When BeCd2Se3 in P3m1 is calculated with DFT (PBEsol), the formation energy is -0.54 eV/atom.
When Ge3Sb2S6 in R3m is calculated with HSE06 hybrid DFT (remark: doubtful: it includes the strain energy of another functional's geometry), the formation energy is -0.12 eV/atom.
We ran r2SCAN meta-GGA on La2Pd2Si in Immm and found that its formation energy is -0.88 eV/atom.
We ran vdW-DF-C09 on Al4Te2SeS in R3m and found that its formation energy is -0.56 eV/atom.
We ran BEEF-vdW on ScNi4Ga in Cmmm and found that its formation energy is -0.43 eV/atom.
When Ca3SrO4 in Cmmm is calculated with HSE06 hybrid DFT (remark: doubtful: two programs disagree under PBEsol), the formation energy is -2.95 eV/atom.
We ran rSCAN on InGaSb in P6_3/mmc and found that its formation energy is 0.09 eV/atom.
When Ag3In2GaTe6 in C2 is calculated with AM05 (remark: doubtful: it includes the strain energy of another functional's geometry), the formation energy is -0.23 eV/atom.
When Li2SnSe3 in Imm2 is calculated with HSE06 hybrid DFT, the formation energy is -0.93 eV/atom.
We ran DFT (PBEsol) on TiGeAs in I4mm and found that its formation energy is -0.56 eV/atom.
When CsNa2As in R-3m is calculated with DFT-LDA, the formation energy is -0.45 eV/atom.
When ScMoN3 in Cmcm is calculated with mBEEF (remark: doubtful: it includes the strain energy of another functional's geometry), the formation energy is -0.95 eV/atom.
We ran PET-OMAD-S (machine-learned potential) on Ag5AuIn2 in I4/mmm and found that its formation energy is -0.07 eV/atom.
When Al2SiTe in I-42d is calculated with TM, the formation energy is -0.04 eV/atom.
We ran HSE06 hybrid DFT on Sr2MgZn in R3m and found that its formation energy is -0.04 eV/atom.
We ran optPBE-vdW on La2Y2GePTe2 in P2/m and found that its formation energy is -1.47 eV/atom.
We ran MACE-MPA-0 (machine-learned potential) on HfZr3Mo4N4 in I4mm and found that its formation energy is -1.15 eV/atom.
We ran DFT (PBEsol) on Zn2PbSnS4 in P2/m and found that its formation energy is -0.49 eV/atom.
We ran HSE06 hybrid DFT on SrGe2BrCl5 in Cm (remark: doubtful: it includes the strain energy of another functional's geometry) and found that its formation energy is -1.32 eV/atom.
When Hf3Rh in Fm-3m is calculated with DFT-LDA, the formation energy is -0.25 eV/atom.
When Ba4CaS5 in R-3m is calculated with DFT (PBEsol), the formation energy is -2.14 eV/atom.
We ran HSE06 hybrid DFT on InGa3P2Sb2 in P3m1 and found that its formation energy is -0.27 eV/atom.
We ran MS0 on Nb2MoZn in P4/mmm and found that its formation energy is -0.09 eV/atom.
We ran rVV10 on C2I4S2 in P2_1/c and found that its formation energy is 0.19 eV/atom.